crystal, space group, method, result
CoNaCs2O4, "P21/m, monoclinic", r2SCAN+U, me* 10.00 m_e
Ir3RhFe, "P-1, triclinic", DFT-r2SCAN, volume 14 Å³ per atom
InCdCsBr6, "P312, trigonal", DFT-HSE06, calculated direct band gap 3.98 eV; calculated SOC-corrected band gap 3.82 eV; calculated smallest direct gap including spin–orbit coupling (SOC) 3.83 eV
AsSeS, "C2/m, monoclinic", r2SCAN+rVV10, in-plane electron mass 0.97 m_e; electron effective mass mn* (density of states) 0.55 m_e; effective density of states in the conduction band at 300 K 1e+19 cm⁻³; spacing of the two lowest CBs 1.04 eV; hole mass 0.56 m_e; in-plane hole mass 0.41 m_e
GaZn2Cu8, "Immm, orthorhombic", DFT-r2SCAN, DOS at EF 0.31 per eV per atom
ScBaO2F, "P4/mmm, tetragonal", r2SCAN shifted to the HSE06 gap, long-wavelength refractive index 1.89; ε_inf 3.57; refractive index at 589 nm 1.92; double refraction at long wavelengths 0.092; birefringence (λ = 589 nm) 0.102; V-number 41
pyrochlore Ni2Hg2OF6, -, r2SCAN+U, mean Ni spin moment together with the spin it induces in its surroundings 2 Bohr magnetons
InAu2Zr3, "P4/mmm, tetragonal", DFT-r2SCAN, density of states at the Fermi level with spin-orbit coupling 0.75 per eV per atom
AgS2, "Cc, monoclinic", DFT-r2SCAN, energy separation between the two highest valence bands 0.00 eV
Ir2ZrBa3O9, "P63/mmc, hexagonal", DFT-r2SCAN, second-order elastic constant C11 247 GPa; second-order elastic constant C12 93.1 GPa; second-order elastic constant C13 104 GPa; second-order elastic constant C33 289 GPa; second-order elastic constant C44 64.0 GPa
Sc4SiSe2, "Cmcm, orthorhombic", DFT-r2SCAN, second-order elastic constant C11 141 GPa; second-order elastic constant C12 58.2 GPa; second-order elastic constant C13 52.8 GPa; second-order elastic constant C22 118 GPa; second-order elastic constant C23 67.4 GPa; second-order elastic constant C33 135 GPa
Rh3Hf2Sc2, "R-3m, rhombohedral", DFT-r2SCAN, average imaginary part of the interband relative permittivity (800–2500 nm) 22
MnH2Se2, "C2/m, monoclinic", DFT-HSE06, calculated bandgap Eg for a single spin orientation 1.61 eV
Li2KPSe4, "I-42m, tetragonal", r2SCAN+rVV10, mean Bader basin volume V_Bader of K 20.1 Å^3; mean Bader basin volume V_Bader of Li 4.2 Å^3; mean Bader basin volume V_Bader of P 14.7 Å^3; mean Bader basin volume V_Bader of Se 37.8 Å^3
CuMg4Y, "Pmma, orthorhombic", DFT-r2SCAN, "L* (CIELAB colour) 88; a* -1; CIELAB b* (+ yellow, − blue) 4; CIELAB chroma C* 4"
Al3Ni2MgLa2, "Cm, monoclinic", DFT-r2SCAN, second-order elastic constant C44 67.7 GPa; second-order elastic constant C55 36.1 GPa; second-order elastic constant C66 26.2 GPa; second-order elastic constant C15 -3.2 GPa; second-order elastic constant C25 -1.5 GPa; second-order elastic constant C35 3.7 GPa